Calculated properties

## Ca4Al6O13 (I-43m), Pb substituting for Al, 1 in 12
HLE16 results
net spin moment of the cell: 0.999 μB
largest spin moment on one atom: 0.209 μB

## Ca2AlTaO6 (P21/c)
GGA-PBEsol results
elastic Debye temperature: 641.1 K

## Ni2Zn2Ge, slab cut parallel to the (10-10) plane, approximately 14 Å thick, indexed in the unit cell of the ordered structure
GGA-PBEsol results
lattice constant a: 3.933 Å
lattice constant b: 4.971 Å
mean distance to the nearest neighbour: 2.375 Å
height between the outermost atoms: 12.29 Å

## Pd2CuSn (P4/mmm), Sn_Cu^{0}, 32-atom host supercell, chemical potentials taken from the elemental phases
r2SCAN+D3(BJ)-ATM results
remark: doubtful
formation energy: 0.8 eV